First-principles data

With rev-vdW-DF2, we obtain for Be2IBr3 [Cm] a cell volume per atom of 28.3 Å3/atom.

Calculations on Th2SiGeTe2 [P4/mmm] (1 + 1 superlattice) with r²SCAN yield a theoretical density of 8.361 g/cm3, an average nearest-neighbor distance of 3.085 angstrom, a unit-cell edge length a of 4.192 angstrom, a lattice parameter c of 18.54 angstrom, a mean bond length at the Si site for 8-fold coordination of 3.013 angstrom and a mean bond length at the Ge site for 8-fold coordination of 3.027 angstrom.